DFT results

Task: estimate the r²SCAN result for Cd-doped SiGe (F-43m, 6.25% of Ge sites substituted, 1.5×10²¹ cm⁻³) (ordered-alloy model without spin-orbit coupling, periodic arrangement of neutral dopant atoms, undoped bulk r2SCAN cell dimensions) (remark: not checked against measurements).
Answer: Fermi level below the valence band edge (undoped host with as many holes in rigid bands) 0.673 eV and density of states at the Fermi level (undoped host with as many holes in rigid bands) 7.8e+21 per eV per cm³

Task: estimate the LAK on r²SCAN geometries result for germanium (space group Fd-3m) substitutionally doped with vanadium to 6.8×10²⁰ atoms/cm³ (1.56 atomic percent) (periodically doped with neutral impurities, r2SCAN cell parameters from before doping, excluding SOC, CB edge read at the L point) (remark: not checked against measurements).
Answer: Fermi level below the valence band edge (undoped host with as many holes in rigid bands) 0.322 eV and density of states at the Fermi level (undoped host with as many holes in rigid bands) 3.5e+21 per eV per cm³

Task: estimate the TASK on r²SCAN+rVV10 geometries result for 2H-MoSe2 (space group P63/mmc) with Sb replacing 1% of the Se atoms (3.2×10²⁰ cm⁻³) (layered bulk crystal, periodic neutral dopants, pristine r2SCAN+rVV10 cell, no SOC) (remark: not checked against measurements).
Answer: Fermi level below the valence band edge (undoped host with as many holes in rigid bands) 0.190 eV and density of states at the Fermi level (undoped host with as many holes in rigid bands) 2.6e+21 per eV per cm³

Q: What does r²SCAN give for Mg-doped BP (F-43m, 6.25% of B sites substituted, 2.7×10²¹ cm⁻³) (periodic neutral impurities, r2SCAN lattice of the undoped host, spin-orbit coupling neglected) (remark: not checked against measurements)?
A: The Fermi level below the valence band edge (undoped host with as many holes in jellium) is 0.550 eV.

Task: estimate the HSE06 on r²SCAN geometries result for C-doped AlSb (F-43m, 6.25% of Sb sites substituted, 1.1×10²¹ cm⁻³) (neutral dopants in a periodic supercell, lattice constants fixed at the undoped r2SCAN+rVV10 values, without SOC) (remark: not checked against measurements).
Answer: Fermi level below the valence band edge (undoped host with as many holes in rigid bands) 0.277 eV and density of states at the Fermi level (undoped host with as many holes in rigid bands) 6.1e+21 per eV per cm³

Task: estimate the HSE06 on r²SCAN geometries result for In-site-doped InSb (F-43m) with 9.0×10²⁰ Be atoms per cm³ (6.25% of that sublattice) (neutral dopants in a periodic supercell, lattice constants fixed at the undoped r2SCAN+rVV10 values, without SOC) (remark: not checked against measurements).
Answer: Fermi level below the valence band edge (undoped host with as many holes in jellium) 0.316 eV

Q: What does LAK on r²SCAN+rVV10 geometries give for HfS2 (P-3m1) with N on 2.08% of the S sites (6.2×10²⁰ cm⁻³) (bulk layered crystal, periodic array of neutral dopants, at the undoped r2SCAN+rVV10 lattice, no spin-orbit coupling) (remark: not checked against measurements)?
A: The Fermi level below the valence band edge (undoped host with as many holes in jellium) is 0.126 eV.

Task: estimate the LAK on r²SCAN+rVV10 geometries result for 2H-WSe2 (P63/mmc) with P on 2.08% of the Se sites (6.7×10²⁰ cm⁻³) (bulk layered crystal, periodic array of neutral dopants, at the undoped r2SCAN+rVV10 lattice, no spin-orbit coupling) (remark: not checked against measurements; the sampled k-points may miss some valleys).
Answer: Fermi level below the valence band edge 0.296 eV and Fermi level below the conduction band edge 1.409 eV

Task: estimate the HSE06 on r²SCAN geometries result for AlSb (F-43m) with Ge on 3.12% of the Sb sites (5.4×10²⁰ cm⁻³) (periodic array of neutral dopants, at the undoped r2SCAN+rVV10 lattice, no spin-orbit coupling) (remark: not checked against measurements).
Answer: Fermi level below the valence band edge (undoped host with as many holes in jellium) 0.180 eV

Q: What does HSE06 on r²SCAN geometries give for Sn-doped GaAs (F-43m, 6.25% of As sites substituted, 1.4×10²¹ cm⁻³) (periodic neutral impurities, r2SCAN lattice of the undoped host, spin-orbit coupling neglected) (remark: not checked against measurements)?
A: The Fermi level below the valence band edge (undoped host with as many holes in jellium) is 0.358 eV.

Q: What does LAK on r²SCAN geometries give for Be-doped BP (F-43m, 3.12% of B sites substituted, 1.3×10²¹ cm⁻³) (periodic neutral impurities, r2SCAN lattice of the undoped host, spin-orbit coupling neglected) (remark: not checked against measurements)?
A: The Fermi level below the valence band edge (undoped host with as many holes in jellium) is 0.359 eV.

Q: What does TASK on r²SCAN geometries give for Ga-site-doped GaSb (F-43m) with 5.5×10²⁰ Cd atoms per cm³ (3.12% of that sublattice) (neutral dopants in a periodic supercell, lattice constants fixed at the undoped r2SCAN+rVV10 values, without SOC) (remark: not checked against measurements)?
A: The Fermi level below the valence band edge (undoped host with as many holes in rigid bands) is 0.272 eV and the density of states at the Fermi level (undoped host with as many holes in rigid bands) is 3.2e+21 per eV per cm³.

Q: What does LAK on r²SCAN geometries give for Zn-doped AlP (F-43m, 6.25% of Al sites substituted, 1.5×10²¹ cm⁻³) (periodic neutral impurities, r2SCAN lattice of the undoped host, spin-orbit coupling neglected) (remark: not checked against measurements)?
A: The Fermi level below the valence band edge (undoped host with as many holes in jellium) is 0.205 eV.

Q: What does r²SCAN give for Be-doped GaP (F-43m, 6.25% of Ga sites substituted, 1.5×10²¹ cm⁻³) (periodic neutral impurities, r2SCAN lattice of the undoped host, spin-orbit coupling neglected) (remark: not checked against measurements)?
A: The Fermi level below the valence band edge (undoped host with as many holes in rigid bands) is 0.335 eV and the density of states at the Fermi level (undoped host with as many holes in rigid bands) is 7.3e+21 per eV per cm³.

Task: estimate the HSE06 on r²SCAN geometries result for zinc-doped GaAlAs2 (P-4m2) containing 6.8×10²⁰ cm⁻³ of substitutional Zn_Al (6.25% of that sublattice) (ordered-alloy model without spin-orbit coupling, periodic arrangement of neutral dopant atoms, undoped bulk r2SCAN cell dimensions) (remark: not checked against measurements).
Answer: Fermi level below the valence band edge 0.193 eV and Fermi level below the conduction band edge 1.937 eV